Computed values

1. SrPb3 in Pm-3m, No. 221: SevenNet-0 (machine-learned potential) mixing energy relative to Sr and Pb in the Fm-3m structure -355.1 meV atom⁻¹